Q: What does hybrid DFT (HSE06) give for a (110) slab of RuV (thickness ≈ 13 Å, Pt substituted for the outermost Ru)?
A: The computed Eg is 0.00 eV.

Task: estimate the hybrid DFT (HSE06) result for the Ag2Pd(001) surface (Pnma, orthorhombic) (t_film = 9.1 Å).
Answer: computed Eg 0.00 eV

Task: estimate the rev-vdW-DF2 result for ordered TaTe0.75S1.25 (Pm, monoclinic).
Answer: computed Eg 0.00 eV

Q: What does SCAN+rVV10 give for a 2D slab of Ga6SSe3Te2 (Cm, monoclinic) (thickness 1 layer)?
A: The computed Eg is 2.04 eV.

Task: estimate the DFT-PBEsol result for the (10-10) surface of ZrRhGa (P-62m) (12.5 Å film).
Answer: computed Eg 0.00 eV

Q: What does TM give for the (110) surface of Cs2NbBr2I4 (C2/m) (13.6 Å film)?
A: The computed Eg is 0.00 eV.

Task: estimate the hybrid DFT (HSE06) result for a (10-11) slab of O2Zr3 (thickness ≈ 12 Å, Sn substituted for the outermost Zr).
Answer: computed Eg 0.00 eV

Q: What does HSEsol give for the (11-20) surface of Mg2HgZnS4 (P3m1) (4.0 Å film)?
A: The computed Eg is 3.50 eV.